DFT results

crystal  space group  theory  remark  result
tin monoxide  P2$_1$2$_1$2$_1$, orthorhombic  r2SCAN  -  single-crystal elastic constant C44 21.0 GPa; single-crystal elastic constant C55 8.6 GPa; single-crystal elastic constant C66 27.9 GPa
Zr2Rh3Al  P63/mmc  r2SCAN  -  single-crystal elastic constant C11 335 GPa; single-crystal elastic constant C12 98.8 GPa; single-crystal elastic constant C13 124 GPa; single-crystal elastic constant C33 305 GPa; single-crystal elastic constant C44 25.7 GPa
titanium trisulfide  Cmcm, orthorhombic  r2SCAN+rVV10  elastically unstable  single-crystal elastic constant C44 19.0 GPa; single-crystal elastic constant C55 31.4 GPa; single-crystal elastic constant C66 -10.4 GPa
vanadium fluorophosphate  C2/c, monoclinic  r2SCAN+U  -  single-crystal elastic constant C44 33.7 GPa; single-crystal elastic constant C55 113 GPa; single-crystal elastic constant C66 76.2 GPa; single-crystal elastic constant C15 -82.6 GPa; single-crystal elastic constant C25 -4.0 GPa; single-crystal elastic constant C35 -3.7 GPa